Task: estimate the HSE06 result for Be on Ga's site next to Mg on Ga's site in β-Ga2O3 (C2/m) (charge -1, spin 1/2, on the Ga site with 4 O at a mean 1.84 Å and the Ga site with 6 O at a mean 2.00 Å, about C1 symmetry, nucleus: Mg with 6 O at 2.00 to 2.17 Å, part of the defect, 2.17 Å from the atom with the most spin).
Answer: ²⁵Mg quadrupolar coupling constant CQ -5.85 MHz, EFG asymmetry (Vxx − Vyy)/Vzz 0.81, integrated spin magnetization in the atom's Voronoi volume -0.004 electrons, s-orbital spin population in the atom's PAW sphere -0.001 electrons and l = 1 component of the spin population in the atom's PAW sphere -0.001 electrons

Q: What does HSE06 give for Mg on Al's site next to Mg on Al's site in wurtzite AlN (P63mc) (charge -1, spin 1/2, about Cs symmetry, nucleus: Mg with 4 N at 2.00 to 2.07 Å, part of the defect, 2.07 Å from the atom with the most spin)?
A: The ²⁵Mg quadrupolar coupling constant CQ is 9.48 MHz, the EFG asymmetry (Vxx − Vyy)/Vzz is 0.76, the integrated spin magnetization in the atom's Voronoi volume is 0.009 electrons, the s-orbital spin population in the atom's PAW sphere is -0.002 electrons, the l = 1 component of the spin population in the atom's PAW sphere is 0.003 electrons and the atomic d spin population ρd (PAW sphere) is 0.003 electrons.

Task: estimate the HSE06 result for Li on Mg's site in MgO (Fm-3m) (charge +1, spin 1, about Cs symmetry, nucleus: Mg with 6 O at 2.01 to 2.23 Å, 2.23 Å from the atom with the most spin, mean of 2 alike) (remark: HSE06, which gave the structure, may spread the hole too far).
Answer: ²⁵Mg quadrupolar coupling constant CQ 4.99 MHz, EFG asymmetry (Vxx − Vyy)/Vzz 0.10, integrated spin magnetization in the atom's Voronoi volume 0.003 electrons, s-orbital spin population in the atom's PAW sphere -0.003 electrons and atomic d spin population ρd (PAW sphere) 0.002 electrons

Task: estimate the r²SCAN on HSE06 geometries result for a Mg–C defect pair (Mg_Si–C_i) in 4H-SiC (4H polytype, charge +1, spin 1/2, on the quasi-cubic site of Si, about Cs symmetry, nucleus: Mg with 5 C at 1.89 to 2.11 Å and 3 Si at 2.32 to 2.55 Å, part of the defect, 1.91 Å from the atom with the most spin).
Answer: ²⁵Mg quadrupolar coupling constant CQ -26.8 MHz and integrated spin magnetization in the atom's Voronoi volume 0.021 electrons